Simulation summary

* rearranged form of bare β-Ga2O3(010), after adsorbing 0.7 HF per nm², reaction HF(g) → HF(surface, split or whole), 1.37 nm² cell: RPBE//r²SCAN+rVV10 (remark: not checked against measurements; a rebuilt layer, which a real surface needn't reach) integral reaction energy at this coverage, averaged from zero coverage -1.60 eV
* O-covered Al(111) at a coverage of 21.8 O atoms/nm², starting from the clean surface, reaction H2O(g) → O(surface) + H2(g), 0.83 nm² slab cell: rev-vdW-DF2//r²SCAN+rVV10 (remark: r2SCAN+rVV10 missed its lab check; a rebuilt layer, which a real surface needn't reach) integral reaction energy at this coverage, averaged from zero coverage -2.51 eV
* S-covered Ru(0001) at a coverage of 7.9 S atoms/nm², starting from the clean surface, reaction S(g) → S(surface), 0.76 nm² slab cell: RPBE//r²SCAN+rVV10 (remark: r2SCAN+rVV10 missed its lab check) integral reaction energy at this coverage, averaged from zero coverage -4.75 eV
* initially bare Si(100), with buckled dimers (p(2×2)), after adsorbing 10.2 H per nm², reaction H(g) → H(surface), 1.18 nm² cell: HSE06//r²SCAN+rVV10 (remark: r2SCAN+rVV10 missed its lab check on metals; a rebuilt layer, which a real surface needn't reach) integral reaction energy at this coverage, averaged from zero coverage -3.02 eV
* initially bare bixbyite In2O3(111), after replacing 6.8 O per nm² by 2 Br each, reaction O(surface) + Br2(g) → 2 Br(surface) + 1/2 O2(g), 1.78 nm² cell: HSE06//r²SCAN+rVV10 (remark: not checked against measurements; a rebuilt layer, which a real surface needn't reach) integral reaction energy at this coverage, averaged from zero coverage -0.15 eV
* m-ZrO2(-111), initially bare, θ(HCl) = 6.8 nm⁻², reaction HCl(g) → HCl(surface, split or whole), 1.33 nm² slab cell: HSE06//r²SCAN+rVV10 (remark: not checked against measurements; a rebuilt layer, which a real surface needn't reach) integral reaction energy at this coverage, averaged from zero coverage -1.21 eV, mean energy of reaction for raising the coverage from 5.3 per nm² to this value -0.51 eV
* rearranged form of amorphous Al2O3 with OH, after replacing 3.6 OH per nm² by F, reaction OH(surface) + 1/2 F2(g) → F(surface) + 1/2 O2(g) + 1/2 H2(g), 1.11 nm² cell: rev-vdW-DF2//r²SCAN+rVV10 (remark: not checked against measurements; a rebuilt layer, which a real surface needn't reach; one patch of a glass that a learned potential made) integral reaction energy at this coverage, averaged from zero coverage -0.72 eV
* O-modified H:Si0.5Ge0.5(100)-(2×1) (13.1 O adsorbed per nm², initially one H per dimer atom), reaction H2O(g) → O(surface) + H2(g), 1.23 nm² slab cell: HSE06//r²SCAN+rVV10 (remark: r2SCAN+rVV10 missed its lab check on metals; a rebuilt layer, which a real surface needn't reach; one random arrangement of the alloy) integral reaction energy at this coverage, averaged from zero coverage -1.08 eV